Computed values

When rutile TiO2 with 1 Y for Ti and 1 P for Ti in 16 formula units (lowest arrangement found, stress-free, space group P1, the ideal rutile cell's axes a ≤ b, single domain at 0 K and fixed strain) is calculated with LDA (remark: the same calculation in r2SCAN+rVV10 missed its lab check; the rutile cell can't hold a distortion that may lower it; the cell is polar, so this may be a frozen ferroelectric's response; undoped rutile TiO2 comes out much too soft), the lowest principal static dielectric constant is 98.0, the intermediate principal static relative permittivity is 121 and the maximum principal static relative permittivity is 167.